- a-Al2O3 slab with 7.2 surface OH per nm², reaction MoCl5 → MoCl4* + Cl* at a full inhibitor layer of ethanol (bound by EtOH + OH* → C2H5O* + H2O; 5.4 per nm²), less one molecule per cell,, 1.11 nm² cell: optB88-vdW//r2SCAN+rVV10 (remark: not checked against measurements; a surface atom is drawn up, over an unknown barrier; one patch of a glass that a learned potential made; the slab has a lower form) reaction energy (from the separated reactants to the adsorbed products) -0.22 eV
- a-InGaZnO4 at a low density of 4.75 g/cm³, O atom (bonded to 1 In and 2 Ga at 1.83 to 2.15 Å), defect-free, quenched sample 8: LAK on r2SCAN geometries (remark: such values missed their lab check; a learned potential made the glass) quadrupole coupling C_Q of ¹⁷O 4.55 MHz
- the gas-phase dissociative ionization e⁻ + SiF(NH2)3 → Si(NH2)3 + F⁺ + 2 e⁻: B2GP-PLYP-D3(BJ)//ωB97X-D3(BJ) (remark: not checked against measurements) thermochemical threshold energy at 0 K 24.36 eV
- PFO(a) → PF(a) + O(a) on the Ru(0001) facet: harmonic transition-state theory on RPBE//rev-vdW-DF2 log10 of the forward rate constant in s⁻¹ (200 °C) 1.7, log10 of the forward rate constant in s⁻¹ (300 °C) 3.7, log10 of the forward rate constant in s⁻¹ (400 °C) 5.1, log10 of the backward rate constant in s⁻¹ (300 °C, per site at unit coverages) -0.7
- isolated system of one neutral cadmium atom and one neutral bismuth atom, lowest electronic state found, classical scattering by the repulsive part of the potential, by centre-of-mass energy: scalar-relativistic ωB97M-V (remark: not checked against measurements) momentum-transfer cross section (at 100 eV) 5.90 Å², momentum-transfer cross section (at 300 eV) 3.91 Å², momentum-transfer cross section (at 1000 eV) 2.27 Å², momentum-transfer cross section (at 3000 eV) 1.27 Å²
- BN in F-43m, O(N)-C(N) complex, in its lowest form at each charge: HSE06 hybrid DFT (remark: not checked against measurements) transition level above valence band (+1/0) 0.27 eV, pressure coefficient of the transition level's height above the valence band (+1/0) -2 meV/GPa, pressure coefficient of the transition level's depth below the conduction band (+1/0) 5 meV/GPa
- Zr5Sn3N in P6_3/mcm, r2SCAN structure: PBEsol + Boltzmann transport with a constant mean free path (remark: not checked against measurements) transverse orbital magnetoresistance Δρ/ρ (averaged over three axes, with field times mean free path at 100 T nm) 4.8 %, transverse orbital magnetoresistance Δρ/ρ (averaged over three axes, with field times mean free path at 1000 T nm) 120 %, longitudinal orbital magnetoresistance Δρ/ρ (averaged over three axes, with field times mean free path at 100 T nm) 2.0 %, longitudinal orbital magnetoresistance Δρ/ρ (averaged over three axes, with field times mean free path at 1000 T nm) 26 %
- a-In–Ga–Zn–O with cation ratio In:Ga:Zn = 3:1:1, O atom (bonded to 2 In and 1 Ga; to 2 In, 1 Ga and 1 Zn without the defect; 3.53 Å from the defect) at interstitial H (charge -1; as H on metal; nearest metals In at 1.8 Å, In at 2.2 Å, Ga at 2.9 Å, In at 3.0 Å and Zn at 3.7 Å): HSE06 on r2SCAN geometries (remark: such values missed their lab check; a learned potential made the glass; usually not the lowest form at this charge; includes a lasting rearrangement of the glass) quadrupole coupling C_Q of ¹⁷O 4.53 MHz
- bilayer of α-In2Se3 (fourfold side down) on α-In2Se3 (fourfold side up) in AcBbA AbBcA stacking, at -2% biaxial strain, sites lettered from the bottom, anions in capitals: rev-vdW-DF2 (remark: not checked against measurements; a layer's own planes slip at some shifts, so it may keep its form only by symmetry; sensitive to the choice of valence shells) energy relative to AcBbA BcCaB stacking 84.26 meV per unit cell, interlayer spacing between the facing atomic planes 3.786 Å
- loss of one H atom from adsorbed AlHI to the Al/Co-terminated CoAl(110) surface, leaving AlI* and H*: r2SCAN+rVV10//rev-vdW-DF2 (remark: the same calculation in rev-vdW-DF2 missed its lab check; the slab's lower magnetic state isn't used) activation barrier from the adsorbed reactant 0.02 eV
- wurtzite-structure AlN with 8.33% of its cation sites occupied by In, (0001) film at +3% biaxial strain, one quasi-random Al44In4N48 cell: r2SCAN+rVV10 (remark: this method missed its lab check) electromechanical coupling kt² 13.9 %
- a-In–Ga–Zn–O with cation ratio In:Ga:Zn = 4:1:1, In atom (bonded to 5 O; 3.88 Å from the defect) at interstitial H (charge -1; as H on metal; nearest metals Zn at 1.7 Å, Ga at 1.7 Å, Zn at 2.3 Å, Zn at 2.7 Å and Ga at 3.1 Å): HSE06 on r2SCAN geometries (remark: such values missed their lab check, which had only other elements; a learned potential made the glass; usually not the lowest form at this charge; the sign means little, as η is near 1) quadrupole coupling C_Q of ¹¹⁵In 52 MHz